Simulation summary

With an optimally tuned hybrid (PBE-based, with a spin-orbit correction), we obtain for NaInSi2O6 pyroxene a calculated energy difference ΔE_g between the smallest direct and fundamental band gaps using the optimally tuned (OT) hybrid of 0.14 eV.
Calculations on (2/3 OH + 1/3 NC)/Si(111) with PBEsol yield a grafting reaction energy of -0.492 eV per site.
With r2SCAN, we obtain for Be3Te2IBr (I-42d) a ρ_calc of 4.60 g/cm3, an energy above the lowest-energy combination of other phases of 26 meV/atom and a cohesive energy of 3.28 eV atom⁻¹.
Calculations on Cs3BrCl2 (P4/mmm) with DD-RSH-CAM with spin-orbit coupling yield a calculated band gap of 7.66 eV.
With HSE06 defect energies with mass action, we obtain for WS2, doped with 10^20 cm⁻³ Ta, grown at 900 °C with anion share 0.6 (remark: an upper limit) a log10(compensating charge concentration [cm^-3]) of 12.
With r2SCAN, we obtain for CaHf2Pd2 (I4/mmm) an atomic volume of 20.4 Å3/atom.
Calculations on BaGd2CoO5 (Immm) with r2SCAN+U yield a ρ_calc of 7.64 g/cm3.
With r2SCAN, we obtain for K2WO4 (C2/m) an electron self-trapping energy of 0.99 eV, an electron polaron level below the CBM of 2.56 eV and a W-centered electron polaron level depth of 2.56 eV.
With PBEsol, we obtain for HfO2: the (−111) surface of monoclinic HfO2 with 3 O and 2 H added, structure 0c3a89 an energy relative to the starting structure of -0.43 eV.
Calculations on AcSBr (R-3m) with r2SCAN+rVV10 yield an energy above the lowest-energy combination of other phases of 18 meV/atom.
With r2SCAN, we obtain for EuSF (P4/nmm) a ρ_calc of 6.36 g/cm3, an energy above the lowest-energy combination of other phases of 76 meV/atom, a cohesive energy of 4.91 eV atom⁻¹ and a DOS at E_F of 0.89 per eV per atom. As measured, it has a density of 6.669 g/cm³ (tetragonal PbFCl type, X-ray density).
With r2SCAN, we obtain for double perovskite LiLa2NbO6 a ρ_calc of 6.10 g/cm3, an energy above the lowest-energy combination of other phases of 5 meV/atom and a cohesive energy of 6.61 eV atom⁻¹.